Computed values

r2SCAN+SOC predicts that the (110) surface plane of La5CS4 (space group I4/m) (19.3 Å film) has a theoretical electronic band gap of 0.00 eV.

HISS+SOC gives the (010) surface plane of Rb2CdSbH (space group P21/m) (7.1 Å film) a theoretical electronic band gap of 1.61 eV.

HISS predicts that scandium orthoaluminate perovskite (space group Pnma) has a theoretical electronic band gap of 7.58 eV.

WC predicts that Ta2Pt (space group I4/mmm) has a theoretical electronic band gap of 0.00 eV.